| compound | symmetry | method | remark | top optical phonon [cm-1] |
|---|---|---|---|---|
| CH4CsN3 | Pnma | r2SCAN+rVV10 | without LO-TO splitting | 3444 |
| Pd2OF3 | Pm | PBEsol+U | without LO-TO splitting | 621 |
| Gd2HfO5 | Cmcm | r2SCAN meta-GGA | without LO-TO splitting | 700 |
| EuMgH4 | Cmc21 | r2SCAN meta-GGA | without LO-TO splitting | 1420 |
| Rb2LiTiF6 | Immm | r2SCAN+U | has imaginary modes; without LO-TO splitting | 506 |
| WMoO6 | P2_1/c | r2SCAN meta-GGA | has imaginary modes; without LO-TO splitting | 1030 |
| KNaLaTaO5 | P4/nmm | r2SCAN meta-GGA | without LO-TO splitting | 826 |
| Ba3InB9O18 | P6_3/m | r2SCAN meta-GGA | has imaginary modes; without LO-TO splitting | 1547 |
| La2(SeO3)3 | Pnma | r2SCAN meta-GGA | without LO-TO splitting | 847 |
| LiO2 | P21/c | r2SCAN meta-GGA | has imaginary modes; without LO-TO splitting | 1246 |
| AlSiSe | R-3m | r2SCAN+rVV10 | without LO-TO splitting | 504 |
| CrN2 | P-6m2 | r2SCAN meta-GGA | without LO-TO splitting | 1157 |